DFT results

* oxygen on the (111) face of nickel subjected to -3.5% strain: the mean of r2SCAN and BEEF-vdW E_ad of O at 1/4 ML coverage -2.19 eV, work-function change Δφ at 1/4 monolayer 0.96 eV, swap energy of the two topmost layers of the oxygen-covered surface 0.00 eV atom⁻¹
* O adsorbed on monolayer Ir on Pd/Cu(111) under +4.2% strain: HSE06 (our DFT code, k points: 12) E_ad of O at 1/4 ML coverage -2.30 eV, work-function change Δφ at 1/4 monolayer 0.12 eV
* oxygen adsorbed on a single atomic layer of rhenium on ruthenium (0001): r2SCAN (our DFT code, four layers) E_ad of O at 1/4 ML coverage -3.58 eV
* oxygen on the (0001) face of cobalt subjected to -4.5% strain: RPA (GPAW, k points: 12) E_ad of O at 1/4 ML coverage -2.53 eV, differential adsorption energy of oxygen on going from 1/4 to 1/2 monolayer -0.82 eV
* oxygen on a monolayer of Mo on Pt(111) at +3% strain: the mean of r2SCAN and BEEF-vdW E_ad of O at 1/4 ML coverage -4.50 eV, differential adsorption energy of oxygen on going from 1/4 to 1/2 monolayer -4.39 eV, incremental adsorption energy of O from 1/2 to 1 ML coverage -3.91 eV, work-function change Δφ at 1/4 monolayer -0.20 eV, perpendicular stretch frequency ν_⊥ of O adatoms at 1/4 ML 488 cm^-1, swap energy of the two topmost layers of the oxygen-covered surface 0.82 eV atom⁻¹
* O on Ru/Rh/Ru(0001) (ε = +2%): PET-MAD (a learned potential) E_ad of O at 1/4 ML coverage -4.09 eV, differential adsorption energy of oxygen on going from 1/4 to 1/2 monolayer -3.55 eV, incremental adsorption energy of O from 1/2 to 1 ML coverage -2.76 eV, perpendicular stretch frequency ν_⊥ of O adatoms at 1/4 ML 508 cm^-1
* oxygen adlayer on Zr(0001): r2SCAN (VASP, free layers: 2, k points: 12, layers: 4) E_ad of O at 1/4 ML coverage -6.30 eV, perpendicular stretch frequency ν_⊥ of O adatoms at 1/4 ML 435 cm^-1
* oxygen chemisorbed on a one-atom-thick rhodium overlayer on the (111) face of palladium at +8 percent strain: the mean of r2SCAN and BEEF-vdW (remark: a layer is far from its own lattice) E_ad of O at 1/4 ML coverage -2.90 eV, differential adsorption energy of oxygen on going from 1/4 to 1/2 monolayer -2.22 eV, incremental adsorption energy of O from 1/2 to 1 ML coverage -1.69 eV, swap energy of the two topmost layers of the oxygen-covered surface 0.27 eV atom⁻¹